Within r²SCAN, static, by perturbation theory, NaMoSbO4F2 [P-421m] is found to have a static powder d_eff of 4.44 pm/V and a largest zero-frequency second-harmonic coefficient d for co-polarized fields of 6.06 pm/V. Within linear response in r²SCAN, CsHo2Te3 [R3m] is found to have an e-ph coupling parameter λ from the r²SCAN meta-GGA of 0.34. The (01-11) surface of Ni2Ga2Al [P-3m1] (no spin) was studied in r2SCAN, where its work function Φ equals 4.5 eV. Ti2TaWC4 [P2/m, monoclinic] was studied in isotropic Eliashberg theory in r²SCAN, where its isotropic Eliashberg T_c equals 10.6 K. Sm3Pd8Sb4 [Fm-3m] was studied in r2SCAN, where its transport spin polarization (negative if minority spins dominate) equals 0.00 %, its ħω_p (minimum over directions) equals 2.28 eV, its largest principal plasma frequency equals 2.28 eV, its electron mean free path–resistivity product λρ_0 equals 28.9 10⁻¹⁶ Ω m², its ρλ along the best axis equals 28.9 10⁻¹⁶ Ω m² and its resistivity scaling figure of merit ρ_0 × λ (worst axis) equals 28.9 10⁻¹⁶ Ω m². Ag2AuRhS4 [P2/m, monoclinic] was studied in HSE06, where its calculated direct band gap equals 1.60 eV and its density equals 6.66 g/cm^3. Within r²SCAN+rVV10, GeSb2Te4 (0 0 1) [C2/m, monoclinic] is found to have a surface energy per unit area of 0.2 J m-2. Within Boltzmann equation in PET-OMat, on a structure that the potential relaxed and DFT didn't, KVO2 [R-3m] (temperature: 300) is found to have an average phonon thermal conductivity at 300 K from Boltzmann transport with an ML potential of 5.49 W m⁻¹ K⁻¹, a lattice thermal conductivity along the most conductive direction at 300 K from the Boltzmann transport equation with a machine-learned potential of 5.90 W m⁻¹ K⁻¹, a lattice contribution to the thermal conductivity at 300 K, minimized over direction (Boltzmann equation, ML interatomic potential) of 4.66 W m⁻¹ K⁻¹, a MLIP-based Boltzmann-transport lattice thermal conductivity anisotropy (highest/lowest direction) at 300 K of 1.27, an average lattice thermal conductivity without isotope scattering at 300 K from the Boltzmann transport equation with a machine-learned interatomic potential of 5.51 W m⁻¹ K⁻¹ and an average phonon broadening relative to mode frequency at 300 K from the BTE with a machine-learning force field of 4.26 %. ordered In2Te3.5Se1.5 [Pm, monoclinic] was studied in an optimally tuned hybrid (PBE-based, with a spin-orbit correction), where its calculated band gap indirectness (E_dir − E_g) from the optimally tuned hybrid equals 0.02 eV. WMoS4 [P-6m2] was studied in r²SCAN+rVV10 (remark: without LO-TO splitting), where its highest phonon wavenumber at q = 0 (without LO–TO splitting) equals 472 cm^-1. Within HSE06, Rb4KTlCd2Ga2Se8 [P2_1, monoclinic] is found to have a calculated energy gap of 3.1 eV. Within Boltzmann equation in the hybrid HSE06, with Sc's mass set to 88.9, Y3ScO6 [Ia-3, cubic] (temperature: 300, mass of: Sc, mass: 88.9) is found to have a κ_C/(κ_P + κ_C) at T = 300 K (phonon BTE, HSE06, mass substitution on one element) of 10.00 %, a HSE06-BTE ratio of four-phonon to total scattering for heat-conducting modes at T = 300 K, with the mass of one atomic species altered of 3.0 %, a MFP above which phonons carry half of the heat at 300 K (HSE06 Boltzmann transport, mass of one element altered) of 74.5 nm, an a-axis lattice thermal conductivity at 300 K (BTE, HSE06, atomic mass of one element modified) of 8.35 W m⁻¹ K⁻¹, a κ_ph,b (300 K, HSE06 BTE, modified mass for one atomic species) of 8.35 W m⁻¹ K⁻¹ and a c-axis κ_L at 300 K (HSE06, phonon BTE, one element's mass modified) of 8.35 W m⁻¹ K⁻¹.